At the r2SCAN+U level, K2Cu(SeO4)2 in P-1 shows an energy above the hull (EAH) of 0.0 meV atom⁻¹ and a density of 3.06 g/cm^3.